r2SCAN meta-GGA predicts that the Nb_Cd defect in CdTe (12.5% Nb) has a total magnetization of the cell of 2.926 μ_B and a highest spin moment of any atom of 1.978 μ_B.
DFT (PBEsol) gives the Cr_Hf defect in cubic Hf₃N₄ in I-43d (1 in 12) a total magnetization of the cell of 2 μ_B and a highest spin moment of any atom of 1.762 μ_B.
OFR2 gives a neutral Sr vacancy (site 2 of 2) in Sr5Cu2O8 in I4/mmm (45-atom cell) (remark: doubtful: the moment doesn't fit the electron count, so bands are partly filled on this k-mesh) a total magnetization of the cell of 1.797 μ_B and a highest spin moment of any atom of 0.186 μ_B.
HSE06 hybrid DFT predicts that a neutral N vacancy (next to 3 Hf and 3 Zr) in Hf3Zr4VN8 in R-3m (32-atom cell) has a total magnetization of the cell of 3.684 μ_B and a highest spin moment of any atom of 2.118 μ_B.
MS1 predicts that the Nb_Ga defect in α-CuGaO₂ (25% Nb) (remark: doubtful: the moment doesn't fit the electron count, so bands are partly filled on this k-mesh) has a total magnetization of the cell of 1.849 μ_B and a highest spin moment of any atom of 1.242 μ_B.
BEEF-vdW predicts that the neutral V_W defect (site 2 of 2) in HfWO₅ in Pm (28-atom cell) has a total magnetization of the cell of 6 μ_B and a highest spin moment of any atom of 0.778 μ_B.
DFT (PBEsol) gives a neutral Mg vacancy in Mg2Cr3GaS8 in R-3m (28-atom cell) (remark: not the ground state) a total magnetization of the cell of 16 μ_B and a highest spin moment of any atom of 2.642 μ_B.
r²SCAN+D3(BJ)-ATM gives the neutral V_O defect (4-fold site) in CaTiO₃ in Imma (40-atom cell) (remark: doubtful: the moment doesn't fit the electron count, so bands are partly filled on this k-mesh) a total magnetization of the cell of 1.703 μ_B and a highest spin moment of any atom of 0.201 μ_B.
mBJ gives the Mo_Te defect in α-TeO₂ in P4₁2₁2 (12.5% Mo) a total magnetization of the cell of 2 μ_B and a highest spin moment of any atom of 1.692 μ_B.
DFT (PBEsol) predicts that Ru substituting for Rh in K2NaRhF6 in Fm-3m (1 in 4) has a total magnetization of the cell of 1 μ_B and a highest spin moment of any atom of 0.678 μ_B.
r2SCAN meta-GGA predicts that the neutral V_Ti defect (next to 8 Fe) in Ti₃MnFe₂ in P4/mmm (24-atom cell) (remark: doubtful: a reported test of magnetic order or of stability may not show what is said of it) has a total magnetization of the cell of 9.117 μ_B.
r2SCAN meta-GGA predicts that the neutral V_Ga defect (site 3 of 4) in In₃Ga₄AsSb₆ in Cm (42-atom cell) (remark: doubtful) has a total magnetization of the cell of 1.068 μ_B.
r²SCAN+D3(BJ)-ATM predicts that the Ta_Ga defect in GaS in R-3m (1 in 14) has a total magnetization of the cell of 2 μ_B and a highest spin moment of any atom of 0.978 μ_B.
HSE06 hybrid DFT predicts that the neutral V_P defect (site 1 of 3) in Ga₄P₃Sb in P3m1 (32-atom cell) (remark: doubtful) has a total magnetization of the cell of 0.500 μ_B and a highest spin moment of any atom of 0.129 μ_B.
DFT (PBEsol) gives the Pb_In defect in AgInTe₂ in I-42d (1 in 8) (remark: doubtful) a total magnetization of the cell of 0.494 μ_B and a highest spin moment of any atom of 0.052 μ_B.
DFT (PBEsol) gives the Bi_Si defect in Ge₃Si₃N₈ in P-6 (1 in 6) (remark: doubtful: the k-mesh, or the interpolation on it, may be too coarse) a total magnetization of the cell of 0.499 μ_B and a highest spin moment of any atom of 0.090 μ_B.
r²SCAN+rVV10 predicts that the Mn_Cu defect in CuAl₇ in P4/mmm (1 in 8) (remark: doubtful) has a total magnetization of the cell of 3.158 μ_B.
r2SCAN meta-GGA predicts that the Y_Pb defect in scrutinyite (PbO₂) (1 in 8) has a total magnetization of the cell of 1 μ_B and a highest spin moment of any atom of 0.163 μ_B.
r2SCAN meta-GGA gives Si substituting for P in LaPS in Pnma (12.5% Si) (remark: doubtful: the moment doesn't fit the electron count, so bands are partly filled on this k-mesh) a total magnetization of the cell of 0.875 μ_B and a highest spin moment of any atom of 0.150 μ_B.
r²SCAN+D3(BJ) predicts that the Se_N defect (next to 1 C) in CuC₂N₃ in Cmcm (1 in 24) has a total magnetization of the cell of 1 μ_B and a highest spin moment of any atom of 0.238 μ_B.
r2SCAN meta-GGA predicts that the neutral V_Al defect (next to 3 As and 1 Sb) in Ga₄Al₂As₃Sb₃ in P3m1 (36-atom cell) (remark: doubtful: the moment doesn't fit the electron count, so bands are partly filled on this k-mesh) has a total magnetization of the cell of 0.556 μ_B and a highest spin moment of any atom of 0.124 μ_B.
r²SCAN+D3(BJ) predicts that Ga substituting for Cd (site 1 of 2) in MgCdTe2 in P1 (1 in 8) (remark: doubtful: the moment doesn't fit the electron count, so bands are partly filled on this k-mesh) has a total magnetization of the cell of 0.850 μ_B and a highest spin moment of any atom of 0.209 μ_B.
r2SCAN meta-GGA predicts that the neutral V_Nb defect (4-fold site) in ZnTiNb₂O₈ in P2 (24-atom cell) has a total magnetization of the cell of 5 μ_B and a highest spin moment of any atom of 0.987 μ_B.
DFT (PBEsol) gives a neutral Cu interstitial in CsAcSSe in R3m (28-atom cell) (remark: doubtful) a total magnetization of the cell of 0.215 μ_B and a highest spin moment of any atom of 0.008 μ_B.
WC predicts that La substituting for Ba in Ba3NiO4 in R-3c (1 in 12) has a total magnetization of the cell of 7 μ_B and a highest spin moment of any atom of 1.242 μ_B.
r2SCAN meta-GGA gives the Ru_Sc defect (site 2 of 3) in monoclinic Sc₂O₃ (1 in 12) a total magnetization of the cell of 1 μ_B and a highest spin moment of any atom of 0.727 μ_B.
DFT (PBEsol) gives the neutral V_Ti defect in a sheet of Hf₂TiS₆ (36-atom cell) (remark: doubtful: the moment doesn't fit the electron count, so bands are partly filled on this k-mesh) a total magnetization of the cell of 1.5 μ_B and a highest spin moment of any atom of 0.181 μ_B.
HSE06 hybrid DFT predicts that a neutral Ba vacancy (6-fold site) in Ba3SrTa2O9 in P63/m (30-atom cell) (remark: doubtful) has a total magnetization of the cell of 2 μ_B.
DD-r²SCANH predicts that the K_Sr defect (4-fold site) in Sr₂CuInO₃S in P4/nmm (1 in 8) (remark: doubtful) has a total magnetization of the cell of 0.000 μ_B and a highest spin moment of any atom of 0.000 μ_B.
WC predicts that the neutral Mg_La defect in double perovskite MgLa₂GeO₆ (30-atom cell) has a total magnetization of the cell of 1 μ_B and a highest spin moment of any atom of 0.135 μ_B.
PBEsol+SOC predicts that the As_O defect in Hf₂N₂O in I4/mmm (1 in 5) has a total magnetization of the cell of 1 μ_B, a highest spin moment of any atom of 0.319 μ_B and a largest single-atom μ_orb (magnitude) of 0.236 μ_B.
WC gives the Br_O defect in CaO (1 in 16) (remark: doubtful: the moment doesn't fit the electron count, so bands are partly filled on this k-mesh) a total magnetization of the cell of 0.737 μ_B and a highest spin moment of any atom of 0.021 μ_B.